Compound  Space group  System  Method  Remark  Result  expt.
Y2O3  -  (100) film, about 11 Å thick  DFT (PBEsol)  -  unit cell dimension a 3.471 angstrom; cell length b 8.558 angstrom; avg. NN distance r_NN 2.210 angstrom; z_max − z_min of the atomic positions 10.28 angstrom  -
WSiC2  P3m1  neutral W on the Si site (site 1 of 2), 32-atom cell, from the pure elements  DFT (PBEsol)  -  defect formation enthalpy ΔH_f 2.37 eV  -
rock-salt NaCl (001) surface  Fm-3m  8.4 Å film  SCAN  -  ionization potential 7.06 eV  NaCl (Fm-3m): ionisation energy = 9 eV
Ni2ZnGe  Fm-3m  neutral Ge vacancy, 32-atom cell  DFT (PBEsol)  -  near-Fermi-level density of states (DOS, window half-width ≈ 0.4 eV) 0.523 states/eV per atom  -
ordered YGa0.5In0.5N2  R-3m  neutral In on the Ga site, 32-atom cell, from the pure elements  r2SCAN meta-GGA  -  defect formation enthalpy ΔH_f 0.14 eV  -
AlGa2PAs2  P3m1  -  DFT (PBE)  doubtful  ε(0) 14.2  -
cotunnite-type ThS2 (001) surface  -  17.1 Å film  HSE03  -  CBM depth below vacuum 3.46 eV  -
breithauptite (NiSb)  P63/mmc  (10-10) surface, 13.7 Å film  r2SCAN meta-GGA  doubtful: it includes the strain energy of another functional's geometry  specific surface energy 0.87 J/m²  -